When orthorhombic IrV5 [Cmmm] is calculated with r2SCAN, the electronic density of states at the Fermi level N(EF) is 0.68 per eV per atom.
When tetragonal RuNbTi2 [P4/mmm] is calculated with r2SCAN, the absorptive part of the interband relative permittivity at 0.5 eV is 67, the absorptive part of the interband relative permittivity at 0.75 eV is 56, the absorptive part of the interband relative permittivity at 1 eV is 40, the absorptive part of the interband relative permittivity at 1.25 eV is 31, the absorptive part of the interband relative permittivity at 1.5 eV is 27 and the absorptive part of the interband relative permittivity at 2 eV is 24.
We ran r2SCAN on tetragonal AgMg7 [I4/mmm] and found that its absorptive part of the interband relative permittivity at 0.5 eV is 50, its absorptive part of the interband relative permittivity at 0.75 eV is 72, its absorptive part of the interband relative permittivity at 1 eV is 62, its absorptive part of the interband relative permittivity at 1.25 eV is 31, its absorptive part of the interband relative permittivity at 1.5 eV is 19 and its absorptive part of the interband relative permittivity at 2 eV is 8.0.
We ran r2SCAN on CeNpO2Te [I4mm] and found that its formation energy per atom is -3.07 eV/atom.